When the etch step CH3F(g) → CH3 (on 1 As) + F (on 1 In) (CH3F breaking its C-F bond) on InAs(110) (clean surface) (periodic slab with a lateral area of 1.57 nm²) is calculated with transition-state theory on RPBE//r2SCAN+rVV10 (remark: not checked against measurements), the log₁₀ of the barrier-crossing rate (s⁻¹ per free site) from the gas phase at 25 °C and 1 Torr is -13.2, the log₁₀ of the barrier-crossing rate (s⁻¹ per free site) from the gas phase at 250 °C and 1 Torr is -6.8 and the log₁₀ of the barrier-crossing rate (s⁻¹ per free site) from the gas phase at 600 °C and 1 Torr is -3.1.

We ran transition-state theory on HSE06-D3(BJ)//r2SCAN+rVV10 with a CCSD(T) cluster correction on the etch step (*Ge)3GeH + MeOH(g) → (*Ge)3Ge(OCH3) + H2(g) (MeOH replacing H) on Ge(111) surface with each topmost Ge atom bonded to one H atom (periodic slab with a lateral area of 1.25 nm²) (remark: r2SCAN+rVV10 missed its lab check on barriers) and found that its log₁₀ of the barrier-crossing rate (s⁻¹ per free site) from the gas phase at 25 °C and 1 Torr is -26.6, its log₁₀ of the barrier-crossing rate (s⁻¹ per free site) from the gas phase at 250 °C and 1 Torr is -14.4, its log₁₀ of the barrier-crossing rate (s⁻¹ per free site) from the gas phase at 600 °C and 1 Torr is -7.7, its common logarithm of the rate coefficient in s⁻¹ for crossing the barrier from the adsorbed state at 25 °C is -19.3 and its common logarithm of the rate coefficient in s⁻¹ for crossing the barrier from the adsorbed state at 250 °C is -6.1.

We ran transition-state theory on RPBE//r2SCAN+rVV10 on the reaction Zn(CH3)2(g) → ZnCH3* + CH3* (dissociative adsorption; ZnCH3 goes to the As atom and CH3 to the Ga atom) at two bonded surface atoms (bare Ga and bare As) on GaAs (111)A (clean, 2x2 reconstruction) (1.66 nm² slab cell) (remark: r2SCAN+rVV10 missed its lab check on barriers; a lower path may exist) and found that its log10 r (r in s⁻¹ per free site), from the gas phase at 1 Torr and 400 °C is -3.5, its log10 r (r in s⁻¹ per free site), from the gas phase at 1 Torr and 550 °C is -2.5 and its log10 r (r in s⁻¹ per free site), from the gas phase at 1 Torr and 700 °C is -1.8.

When the reaction PH3(g) → PH2* + H* (dissociative adsorption; PH2 goes to the Ga atom and H to the P atom) at two bonded surface atoms (bare Ga and bare P) on clean (110) face of GaAs (1.35 nm² slab cell) is calculated with transition-state theory on rev-vdW-DF2//r2SCAN+rVV10 (remark: r2SCAN+rVV10 missed its lab check on barriers), the log10 r (r in s⁻¹ per free site), from the gas phase at 1 Torr and 400 °C is -1.3, the log10 r (r in s⁻¹ per free site), from the gas phase at 1 Torr and 550 °C is -0.5, the log10 r (r in s⁻¹ per free site), from the gas phase at 1 Torr and 700 °C is 0.0, the log10 of the rate coefficient in s⁻¹ for crossing the barrier out of the adsorbed state at 400 °C is 4.3, the log10 of the rate coefficient in s⁻¹ for crossing the barrier out of the adsorbed state at 550 °C is 5.8 and the log10 of the rate coefficient in s⁻¹ for crossing the barrier out of the adsorbed state at 700 °C is 6.8.

When the etch step (*N)Si(OH)3 + H2O(g) → *NH + Si(OH)4(g) (H2O breaking the last Si-N back bond, with a neighbouring group of the surface as the proton's relay; once the site has reacted with 2 H2O) on β-Si3N4(0001) with 6.0 OH and 6.0 NH per nm² (1.50 nm² cell) is calculated with transition-state theory on HSE06-D3(BJ)//r2SCAN+rVV10 with a CCSD(T) cluster correction (remark: r2SCAN+rVV10 missed its lab check on barriers; the reference surface relaxed to a lower form; the surface is metastable, as it has a lower form), the log₁₀ of the barrier-crossing rate (s⁻¹ per free site) from the gas phase at 25 °C and 1 Torr is -22.0, the log₁₀ of the barrier-crossing rate (s⁻¹ per free site) from the gas phase at 250 °C and 1 Torr is -12.4, the log₁₀ of the barrier-crossing rate (s⁻¹ per free site) from the gas phase at 600 °C and 1 Torr is -7.2, the common logarithm of the rate coefficient in s⁻¹ for crossing the barrier from the adsorbed state at 25 °C is -19.9, the common logarithm of the rate coefficient in s⁻¹ for crossing the barrier from the adsorbed state at 250 °C is -6.5 and the common logarithm of the rate coefficient in s⁻¹ for crossing the barrier from the adsorbed state at 600 °C is 0.6.

We ran transition-state theory on RPBE//r2SCAN+rVV10 on the etch step (*Si)SiCl3 + Br(g) → *Si• + SiBrCl3(g) (Br• breaking the last Si-Si back bond; once the site has reacted with 2 Cl2) on Si(100)-(2×1) slab fully Cl-capped at the dimers, one Cl per dimer atom (lateral cell area of 1.18 nm²) (remark: r2SCAN+rVV10 missed its lab check on barriers; a lower path may exist; includes the strain of a crowded layer; semilocal DFT tends to lower or remove radicals' barriers; without the halogen atom's spin-orbit coupling) and found that its log10 r (r in s⁻¹ per free site) from the gas phase at 1 Torr, 25 °C is -5.9, its log10 r (r in s⁻¹ per free site) from the gas phase at 1 Torr, 250 °C is -1.5 and its log10 r (r in s⁻¹ per free site) from the gas phase at 1 Torr, 600 °C is 0.9.

When the ligand transfer F* + SiHCl(CH3)2 → Cl* + SiHF(CH3)2, which hands Cl to a top Sc atom (originally bonded to 5 F) on ScF3(100) at its fivefold site (lateral cell area of 1.62 nm²) is calculated with transition-state theory on r2SCAN+rVV10 (remark: this method missed its lab check on barriers; a lower path may exist), the log10 r (r in s⁻¹ per free site) from the gas phase at 1 Torr, 150 °C is 3.0, the log10 r (r in s⁻¹ per free site) from the gas phase at 1 Torr, 250 °C is 2.4, the log10 r (r in s⁻¹ per free site) from the gas phase at 1 Torr, 350 °C is 1.9, the log10 of the unimolecular rate constant in s⁻¹ at 150 °C, adsorbed state to transition state is 4.2, the log10 of the unimolecular rate constant in s⁻¹ at 250 °C, adsorbed state to transition state is 5.7 and the log10 of the unimolecular rate constant in s⁻¹ at 350 °C, adsorbed state to transition state is 6.7.

We ran transition-state theory on rev-vdW-DF2//r2SCAN+rVV10 on the etch step *GaCl2 + HCl(g) → *GaCl2-Cl + H (on 1 P), where Cl is shared with Ga (HCl splitting its H-Cl bond; once the site has reacted with 2 HCl) on bare GaP(110) (1.25 nm² cell) (remark: not checked against measurements) and found that its log10 r (r in s⁻¹ per free site) from the gas phase at 1 Torr, 250 °C is 4.6, its log10 r (r in s⁻¹ per free site) from the gas phase at 1 Torr, 600 °C is 3.9, its decadic logarithm of the reaction rate constant in s⁻¹ for an intermediate passing over the barrier at 25 °C is -6.7, its decadic logarithm of the reaction rate constant in s⁻¹ for an intermediate passing over the barrier at 250 °C is 1.7 and its decadic logarithm of the reaction rate constant in s⁻¹ for an intermediate passing over the barrier at 600 °C is 6.1.

When the reaction NH3(g) → NH2* + H* (dissociative adsorption; NH2 goes to the In atom and H to the N atom) at two bonded surface atoms (bare In and bare N) on clean (11-20) face of InN (1.40 nm² slab cell) is calculated with transition-state theory on ωB97M-V//r2SCAN+rVV10 (remark: r2SCAN+rVV10 missed its lab check on barriers), the log10 r (r in s⁻¹ per free site), from the gas phase at 1 Torr and 550 °C is 4.3, the log10 r (r in s⁻¹ per free site), from the gas phase at 1 Torr and 700 °C is 4.1, the log10 of the rate coefficient in s⁻¹ for crossing the barrier out of the adsorbed state at 400 °C is 4.6, the log10 of the rate coefficient in s⁻¹ for crossing the barrier out of the adsorbed state at 550 °C is 6.2 and the log10 of the rate coefficient in s⁻¹ for crossing the barrier out of the adsorbed state at 700 °C is 7.3.

We ran transition-state theory on HSE06-D3(BJ)//r2SCAN+rVV10 with a CCSD(T) cluster correction on the reaction GeH3SiH3(g) + H* → GeH3* + SiH4(g) (exchange with a surface group; the molecule's Ge atom gives one of its own H atoms to the leaving group, and takes the surface's) at a surface Ge atom next to Si on hydrogen-terminated Si(001)-2×1 surface (periodic cell with a 2.36 nm² cross section) (remark: not checked against measurements) and found that its log10 of the barrier-crossing rate in s⁻¹ per vacant site from the gas phase at 400 °C and 1 Torr is -6.2, its log10 of the barrier-crossing rate in s⁻¹ per vacant site from the gas phase at 600 °C and 1 Torr is -4.0, its log10 of the barrier-crossing rate in s⁻¹ per vacant site from the gas phase at 800 °C and 1 Torr is -2.6, its log10 of the barrier-crossing rate in s⁻¹ per vacant site from the gas phase at 1000 °C and 1 Torr is -1.6, its common logarithm of the rate coefficient in s⁻¹ for reaction from the adsorbed state at T = 400 °C is 1.6 and its common logarithm of the rate coefficient in s⁻¹ for reaction from the adsorbed state at T = 600 °C is 4.3.

We ran transition-state theory on HSE06-D3(BJ)//r2SCAN+rVV10 with a ωB97M-V cluster correction on the etch step (*O)3SiH + H2O(g) → (*O)2SiH(OH) + *OH (H2O breaking the Si-O back bond) on α-cristobalite SiO2(101) with 4.9 Si-H per nm² (periodic slab with a lateral area of 1.63 nm²) (remark: r2SCAN+rVV10 missed its lab check on barriers) and found that its log₁₀ of the barrier-crossing rate (s⁻¹ per free site) from the gas phase at 25 °C and 1 Torr is -19.9, its log₁₀ of the barrier-crossing rate (s⁻¹ per free site) from the gas phase at 250 °C and 1 Torr is -10.4, its log₁₀ of the barrier-crossing rate (s⁻¹ per free site) from the gas phase at 600 °C and 1 Torr is -5.2, its common logarithm of the rate coefficient in s⁻¹ for crossing the barrier from the adsorbed state at 25 °C is -13.2 and its common logarithm of the rate coefficient in s⁻¹ for crossing the barrier from the adsorbed state at 250 °C is -2.7.

When the reaction SiH3Cl(g) → SiH2Cl* + H* (dissociative adsorption; SiH2Cl goes to the Sn atom and H to the Ge atom) at neighbouring atoms of two dimers in one row (bare Ge and bare Sn) on clean Ge(001)-(2×1) (2.56 nm² slab cell) is calculated with transition-state theory on HSE06-D3(BJ)//r2SCAN+rVV10 (remark: r2SCAN+rVV10 missed its lab check on barriers), the log10 r (r in s⁻¹ per free site), from the gas phase at 1 Torr and 300 °C is -0.8, the log10 r (r in s⁻¹ per free site), from the gas phase at 1 Torr and 400 °C is -0.4, the log10 r (r in s⁻¹ per free site), from the gas phase at 1 Torr and 500 °C is -0.1, the log10 of the rate coefficient in s⁻¹ for crossing the barrier out of the adsorbed state at 300 °C is 5.1, the log10 of the rate coefficient in s⁻¹ for crossing the barrier out of the adsorbed state at 400 °C is 6.1 and the log10 of the rate coefficient in s⁻¹ for crossing the barrier out of the adsorbed state at 500 °C is 6.8.

When the ligand transfer F* + BCl3 → Cl* + BFCl2, which hands Cl to a top Hf atom (originally bonded to 6 F; already with 2 Cl in place of as many F) on HfF4(100) (1.52 nm² cell) is calculated with transition-state theory on HSE06-D3(BJ)//r2SCAN+rVV10 (remark: r2SCAN+rVV10 missed its lab check on barriers; other bonds change too), the log10 r (r in s⁻¹ per free site) from the gas phase at 1 Torr, 150 °C is -3.2, the log10 r (r in s⁻¹ per free site) from the gas phase at 1 Torr, 250 °C is -2.4, the log10 r (r in s⁻¹ per free site) from the gas phase at 1 Torr, 350 °C is -1.9, the log10 of the unimolecular rate constant in s⁻¹ at 150 °C, adsorbed state to transition state is 4.0, the log10 of the unimolecular rate constant in s⁻¹ at 250 °C, adsorbed state to transition state is 5.4 and the log10 of the unimolecular rate constant in s⁻¹ at 350 °C, adsorbed state to transition state is 6.3.

We ran transition-state theory on HSE06-D3(BJ)//r2SCAN+rVV10 on the reaction O-Sn(OMe)3* + H2O → O-Sn(OH)(OMe)2* + MeOH (co-reactant's ligand exchange; following O-H* + Sn(OMe)4 → O-Sn(OMe)3* + MeOH; the grafted Sn is bonded to one O and one OH of the surface) on hydroxylated wurtzite ZnO(0001), OH_br density = 5.6 nm⁻² (br = bridging) (1.08 nm² slab cell) (remark: r2SCAN+rVV10 missed its lab check on barriers; a higher saddle may lie on the way; the barrier may be largely the molecule's release from another site; the polar slab has an unscreened field; the products lie above the transition state) and found that its log10 r (r in s⁻¹ per free site), from the gas phase at 1 Torr and 300 °C is 4.7, its log10 r (r in s⁻¹ per free site), from the gas phase at 1 Torr and 400 °C is 4.3, its log10 of the rate coefficient in s⁻¹ for crossing the barrier out of the adsorbed state at 100 °C is 2.4, its log10 of the rate coefficient in s⁻¹ for crossing the barrier out of the adsorbed state at 200 °C is 4.9, its log10 of the rate coefficient in s⁻¹ for crossing the barrier out of the adsorbed state at 300 °C is 6.5 and its log10 of the rate coefficient in s⁻¹ for crossing the barrier out of the adsorbed state at 400 °C is 7.6.

We ran transition-state theory on r2SCAN+rVV10 on the etch step CF4(g) → CF3 (on 1 O) + F (on 1 Ge) (CF4 breaking its C-F bond) on bare rutile GeO2(110) (1.07 nm² cell) (remark: not checked against measurements; sensitive to the slab's thickness) and found that its log₁₀ of the barrier-crossing rate (s⁻¹ per free site) from the gas phase at 25 °C and 1 Torr is -23.2, its log₁₀ of the barrier-crossing rate (s⁻¹ per free site) from the gas phase at 250 °C and 1 Torr is -12.4, its log₁₀ of the barrier-crossing rate (s⁻¹ per free site) from the gas phase at 600 °C and 1 Torr is -6.5, its common logarithm of the rate coefficient in s⁻¹ for crossing the barrier from the adsorbed state at 25 °C is -19.6, its common logarithm of the rate coefficient in s⁻¹ for crossing the barrier from the adsorbed state at 250 °C is -6.1 and its common logarithm of the rate coefficient in s⁻¹ for crossing the barrier from the adsorbed state at 600 °C is 1.1.

We ran transition-state theory on RPBE//r2SCAN+rVV10 on the reaction O-AlMe(OiPr)* + N2O → O-Al(OMe)(OiPr)* + N2 (oxidant's insertion; following O-H* + AlMe2(OiPr) → O-AlMe(OiPr)* + CH4; the grafted Al is bonded to one O and one OH of the surface) on hydroxylated α-Al2O3(0001) with 15.3 bridging OH per nm² (periodic cell with a 1.37 nm² cross section) (remark: not checked against measurements) and found that its log10 of the barrier-crossing rate in s⁻¹ per vacant site from the gas phase at 100 °C and 1 Torr is -21.6, its log10 of the barrier-crossing rate in s⁻¹ per vacant site from the gas phase at 200 °C and 1 Torr is -16.5, its log10 of the barrier-crossing rate in s⁻¹ per vacant site from the gas phase at 300 °C and 1 Torr is -13.2 and its log10 of the barrier-crossing rate in s⁻¹ per vacant site from the gas phase at 400 °C and 1 Torr is -10.8.

We ran transition-state theory on HSE06-D3(BJ)//r2SCAN+rVV10 on the ligand transfer F* + SOCl2 → Cl* + SOFCl, which hands Cl to the added Zr atom (originally bonded to 6 F) on β-ZrF4(100) with one ZrF4 adunit (lateral cell area of 1.54 nm²) (remark: r2SCAN+rVV10 missed its lab check on barriers; a higher saddle may lie on the way; the barrier may be largely the molecule's release from another site) and found that its log10 r (r in s⁻¹ per free site) from the gas phase at 1 Torr, 150 °C is -5.5, its log10 r (r in s⁻¹ per free site) from the gas phase at 1 Torr, 250 °C is -4.4, its log10 r (r in s⁻¹ per free site) from the gas phase at 1 Torr, 350 °C is -3.6, its log10 of the unimolecular rate constant in s⁻¹ at 150 °C, adsorbed state to transition state is -3.4, its log10 of the unimolecular rate constant in s⁻¹ at 250 °C, adsorbed state to transition state is -0.2 and its log10 of the unimolecular rate constant in s⁻¹ at 350 °C, adsorbed state to transition state is 1.9.

We ran transition-state theory on RPBE//r2SCAN+rVV10 on the etch step NF3(g) → F (on 1 Ti) + F (on 2 Ti) + NF (on 1 O), which frees NOF, with the surface's Ti-O and Ti-O parted (NF3 breaking its N-F bond) on bare anatase TiO2(101) (1.16 nm² cell) (remark: not checked against measurements) and found that its log10 r (r in s⁻¹ per free site) from the gas phase at 1 Torr, 25 °C is -14.9, its log10 r (r in s⁻¹ per free site) from the gas phase at 1 Torr, 250 °C is -7.8 and its log10 r (r in s⁻¹ per free site) from the gas phase at 1 Torr, 600 °C is -3.8.

When the reaction O-Y(C5H5)2* + H2O → O-Y(C5H5)(OH)* + CpH (co-reactant's ligand exchange; following O-H* + YCp3 → O-Y(C5H5)2* + CpH; the grafted Y is bonded to one O and one OH of the surface) on hydroxylated (111) surface of bixbyite-type Y2O3, bearing 3.1 bridging OH groups per square nanometre (1.94 nm² slab cell) is calculated with transition-state theory on HSE06-D3(BJ)//r2SCAN+rVV10 (remark: r2SCAN+rVV10 missed its lab check on barriers; the barrier may be largely the molecule's release from another site; the products lie above the transition state), the log10 r (r in s⁻¹ per free site), from the gas phase at 1 Torr and 300 °C is 1.7, the log10 r (r in s⁻¹ per free site), from the gas phase at 1 Torr and 400 °C is 1.9, the log10 of the rate coefficient in s⁻¹ for crossing the barrier out of the adsorbed state at 100 °C is -1.9, the log10 of the rate coefficient in s⁻¹ for crossing the barrier out of the adsorbed state at 200 °C is 1.2, the log10 of the rate coefficient in s⁻¹ for crossing the barrier out of the adsorbed state at 300 °C is 3.3 and the log10 of the rate coefficient in s⁻¹ for crossing the barrier out of the adsorbed state at 400 °C is 4.7.

When the reaction C2H4(g) → C2H4* (addition to dangling bonds; one C atom bonds to the bare site) at a bare Si atom on 3C-SiC(001)-2x1, H-covered except at the site (neighbouring Si atom carrying H, lateral cell area 1.52 nm²) is calculated with transition-state theory on r2SCAN+rVV10 (remark: this method missed its lab check on barriers), the log10 r (r in s⁻¹ per free site), from the gas phase at 1 Torr and 1100 °C is 3.2, the log10 r (r in s⁻¹ per free site), from the gas phase at 1 Torr and 1350 °C is 3.3 and the log10 r (r in s⁻¹ per free site), from the gas phase at 1 Torr and 1600 °C is 3.3.

We ran transition-state theory on rev-vdW-DF2//r2SCAN+rVV10 on the ligand transfer F* + AlCl(CH3)2 → Cl* + AlF(CH3)2, which hands Cl to a top Zr atom (originally bonded to 5 F and 3 O; already with 1 Cl in place of as many F) on fluorinated (-111) surface of monoclinic ZrO2 with 18.0 F atoms per nm² (lateral cell area of 1.33 nm²) (remark: r2SCAN+rVV10 missed its lab check on barriers; a lower path may exist; the products lie above the transition state; the starting surface has a lower form; the surface is metastable, as it has a lower form) and found that its log10 r (r in s⁻¹ per free site) from the gas phase at 1 Torr, 250 °C is 2.1, its log10 r (r in s⁻¹ per free site) from the gas phase at 1 Torr, 350 °C is 1.6, its log10 of the unimolecular rate constant in s⁻¹ at 150 °C, adsorbed state to transition state is 2.7, its log10 of the unimolecular rate constant in s⁻¹ at 250 °C, adsorbed state to transition state is 4.5 and its log10 of the unimolecular rate constant in s⁻¹ at 350 °C, adsorbed state to transition state is 5.8.

We ran transition-state theory on ωB97M-V//r2SCAN+rVV10 on the reaction OH* + N2H4 → NHNH2* + H2O (surface group's replacement) on hydroxylated (111) surface of bixbyite-type In2O3, bearing 3.4 bridging OH groups per square nanometre (1.78 nm² slab cell) (remark: not checked against measurements; the barrier may be largely the molecule's release from another site; the products lie above the transition state) and found that its log10 r (r in s⁻¹ per free site), from the gas phase at 1 Torr and 400 °C is 4.9, its log10 of the rate coefficient in s⁻¹ for crossing the barrier out of the adsorbed state at 100 °C is 2.1, its log10 of the rate coefficient in s⁻¹ for crossing the barrier out of the adsorbed state at 200 °C is 4.5, its log10 of the rate coefficient in s⁻¹ for crossing the barrier out of the adsorbed state at 300 °C is 6.1 and its log10 of the rate coefficient in s⁻¹ for crossing the barrier out of the adsorbed state at 400 °C is 7.2.

When the reaction O-H* + GaMe2Cl → O-GaMeCl* + CH4 (first ligand exchange) on (010)-oriented β-Ga2O3 with a hydroxylated surface, 5.8 terminal and 5.8 bridge-bonded OH per nm² (1.37 nm² slab cell) is calculated with transition-state theory on r2SCAN+rVV10 (remark: this method missed its lab check on barriers; a lower path may exist), the log10 r (r in s⁻¹ per free site), from the gas phase at 1 Torr and 400 °C is 2.0, the log10 of the rate coefficient in s⁻¹ for crossing the barrier out of the adsorbed state at 100 °C is -3.2, the log10 of the rate coefficient in s⁻¹ for crossing the barrier out of the adsorbed state at 200 °C is 0.1, the log10 of the rate coefficient in s⁻¹ for crossing the barrier out of the adsorbed state at 300 °C is 2.3 and the log10 of the rate coefficient in s⁻¹ for crossing the barrier out of the adsorbed state at 400 °C is 3.8.

We ran transition-state theory on r2SCAN+rVV10 on the reaction AsH3(g) + Cl* → AsH2* + HCl(g) (exchange with a surface group; the molecule's H atom bonds to the surface group's Cl atom, and the rest of the molecule stays on the surface) at a surface In atom on otherwise clean InP(110) (a neighbouring P bears H, 1.47 nm² cell) (remark: not checked against measurements; the barrier may be largely the molecule's release from another site; the products lie above the transition state; the saddle may be that of another motion) and found that its log10 r (r in s⁻¹ per free site), from the gas phase at 1 Torr and 400 °C is -0.4, its log10 r (r in s⁻¹ per free site), from the gas phase at 1 Torr and 550 °C is 0.3, its log10 r (r in s⁻¹ per free site), from the gas phase at 1 Torr and 700 °C is 0.8, its log10 of the rate coefficient in s⁻¹ for crossing the barrier out of the adsorbed state at 400 °C is 3.9, its log10 of the rate coefficient in s⁻¹ for crossing the barrier out of the adsorbed state at 550 °C is 5.6 and its log10 of the rate coefficient in s⁻¹ for crossing the barrier out of the adsorbed state at 700 °C is 6.8.